Calculated properties

When hexagonal AsNaSr [P-62m, no. 189] is calculated with AFQMC on the volume (against r2SCAN+rVV10), the relative change in cell volume on going from DFT to auxiliary-field QMC is 0.7 %.
When trigonal AlCs2F6Li [P-3m1, no. 164] is calculated with AFQMC on the volume (against r2SCAN), the relative change in cell volume on going from DFT to auxiliary-field QMC is -1.6 %.
When orthorhombic ClKO2 [Cmcm, no. 63] is calculated with AFQMC on the volume (against r2SCAN), the relative change in cell volume on going from DFT to auxiliary-field QMC is -1.0 %.